Calculated properties

| Compound | Space group | System | Functional | Remark | Computed minimum direct band gap [eV] | measured |
|---|---|---|---|---|---|---|
| Mg₂ZnO₃ | I4/mmm | -0.75% (001) biaxial strain | PBEsol | - | 3.374 | - |
| ordered Hg₀.₅Zn₀.₅S | P-3m1 | - | HSE06 | - | 1.517 | - |
| HfSn₃O₈ | C222 | -1.5% (001) biaxial strain | PBE0@PBE | - | 5.136 | - |
| CsMnI3 | P63/mmc | - | LDA | - | 1.156 | - |
| wurtzite GaAs | - | - | PBE0@PBE | - | 1.918 | GaAs (zincblende, F-43m): band gap = 1.43 eV |
| ZrSSe | P6₃mc | - | HSE06@PBE | - | 2.305 | - |
| ordered In₀.₅Ga₀.₅P | P3m1 | -1.6% (0001) biaxial strain | r²SCAN+D3(BJ) | - | 1.217 | unstrained In0.5Ga0.5P (alloy, F-43m): band gap = 1.9 eV (298 K, direct, random alloy (disordered Ga/In)) |
| InGa₅N₆ | Cm | uniaxial strain ∥ [100]: +1% | PBEsol | - | 1.192 | - |
| Ga₂ScBN₄ | Cm | constrained to the Ga₂AlBN₄ lattice | HSEsol | - | 3.727 | - |
| CaPbS₂ | P4/mmm | constrained to the CaPbSe₂ lattice | HSE06@PBE | - | 1.539 | - |
| ordered Bi₂S₀.₅Se₀.₅Te₂ | C2/m | - | LDA | doubtful: the gap is so narrow that the bands may be crossed or inverted | 0.063 | - |
| ordered W₀.₅Mo₀.₅SeTe | P3m1 | -1.5% (0001) biaxial strain | GLLB-SC | - | 1.529 | - |
| rock-salt PbSe | Fm-3m | +1.6% biaxial strain in the (001) plane | HSE06 | - | 0.967 | unstrained PbSe (rocksalt, Fm-3m): smallest direct gap = 0.29 eV (300 K, direct) |
| MgI₂ | R-3m | -2.4% (0001) biaxial strain | HSE06@PBE | - | 4.612 | - |
| Sr₂BiTaO₆ | R-3 | - | PBE0 | - | 4.185 | - |
| alpha-NaS | P-62m | - | GLLB-SC | - | 2.921 | - |
| SrHfCO | R3m | -0.8% biaxial strain in the (0001) plane | PBEsol | - | 0.647 | - |
| ZrHfO4 | P21/m | - | PBEsol | - | 4.454 | - |
| Mg₃SeTe₂ | P3m1 | -0.5% (0001) biaxial strain | HSE06@PBE | - | 2.655 | - |
| Ga4SbAs2P | P-42m | +3% biaxial strain in the (001) plane, other dimensions held | LAK | - | 0.258 | - |
| ordered PbHf₀.₅Ti₀.₅O₃ | Amm2 | - | HSE06 | - | 3.564 | - |
| HfSSe | P3m1 | - | GW (G0W0@PBE) | - | 2.556 | - |
| HfSnO4 | P2/c | - | rSCAN | - | 3.871 | - |
| cubic SrZrO₃ | - | geometry optimized under 5 GPa from a Pmmm cell | r²SCANh | - | 5.134 | - |